Simulation summary

amorphous SiO2 with 4.1 OH per nm², band of the twist of CH2 bonded to C and Si (mixed with the rock of CH3 bonded to C; the higher in wavenumber of 2 such; one mode per cell) at the reacting site after the step O-H* + Si(nPr)(OMe)3 → O-Si(nPr)(OMe)2* + MeOH, 1.5 nm² cell by r2SCAN+rVV10 (remark: one small patch, and a learned potential made the glass; the product may have lower forms) -> share of the named motion in the band 32 %